First-principles data

According to ωB97X-D3(BJ), gaseous TiF4(NHMe2)⁻ (doublet, anion of: (dimethylamine)tetrafluorotitanium) has a θ_max(F–Ti–N) of 176 °.
At the ωB97X-D3(BJ) level, gaseous TiF4(py) (name: tetrafluoro(pyridine)titanium) shows a θ_max(F–Ti–N) of 179 °.